formula  space group  system  theory  remark  electron affinity [eV]  experiment
monoclinic ordered Sc0.5In0.5N  C2/m, No. 12  (010) surface, 8.1 Å thick film  r2SCAN meta-GGA  -  4.07  -
Si2Ge2H  -  sheet, H → Br in the outermost H layer  DFT-LDA  -  5.28  -
orthorhombic WMoSTe3  Pmc2_1, No. 26  sheet, 2-layer  MS2  doubtful  3.70  -
rhombohedral ordered GaTe0.5Se0.5  R3m, No. 160  sheet, 3-layer  PBEsol+D3(BJ)  doubtful  4.01  -
brucite-type H2CdO2  -  sheet, 3-layer  DFT (PBEsol)  -  2.53  -
BeZn2S2Te  Imm2  (010) surface, 3.9 Å film  r2SCAN meta-GGA  -  2.49  -
trigonal In2AlP3  P3m1, No. 156  (11-20) surface, 6.2 Å thick film  DFT (PBE)  -  4.67  -
tetragonal Sn3ZnO4  I4mm, No. 107  sheet, 1 ML  PBE+D3(BJ)  doubtful  2.67  -
ordered GaSe0.5S0.5  -  neutral S-on-Se antisite in a sheet, supercell of 36 atoms  DFT (PBEsol)  doubtful  3.82  -
tetragonal ZrOSe  P4/nmm, No. 129  (100) surface, 5.5 Å thick film  HSE06@PBE  -  3.48  -
rhombohedral ScSbSe2Te  R3m, No. 160  sheet, 1 ML  PBE+D3(BJ)  doubtful  4.00  -
MgO  Fm-3m  (001) surface, 10.6 Å film  vdW-DF  -  1.44  MgO (rocksalt, Fm-3m): electron affinity 0.85 eV (300 K)
trigonal CO2  P3_221, No. 154  (0001) surface, 4.6 Å thick film  DFT (PBE)  -  3.79  -
BN  -  sheet  HSE06@PBE  -  0.99  -
trigonal Ga3SbAs2  P3m1, No. 156  (11-20) surface, 6.3 Å thick film  HSEsol  -  4.54  -
rhombohedral BeSiP2  R3m, No. 160  (11-20) surface, 10.8 Å thick film  HSE06@PBE  -  4.85  -
thortveitite-type Cd2V2O7  -  (110) surface, 5.4 Å thick film  rSCAN  -  4.73  -
Ga2AlAs3  I-4m2  (100) surface, 10.2 Å film  LAK  -  4.02  -
BaTe  -  (110) film, ≈10 Å thick, Ba → Ca substitution at the outermost Ba sites  HSE06@PBE  -  2.67  -
orthorhombic Ta2O5  Cmmm, No. 65  (110) surface, 14.9 Å thick film  optB88-vdW  -  4.31  Ta2O5 (phase not stated): electron affinity 3.3 eV
monoclinic BiSbSeTe2  C2/m, No. 12  sheet, 2-layer  DFT-LDA  -  4.74  -
trigonal AsI3  P-31m, No. 162  sheet, 4-layer  HSE06+D3(BJ)  -  3.93  -
trigonal InGaAlSb3  P3m1, No. 156  (11-20) surface, 8.9 Å thick film  DFT (PBEsol)  -  4.02  -
Al4P3N  -  sheet  DFT-LDA  -  4.20  -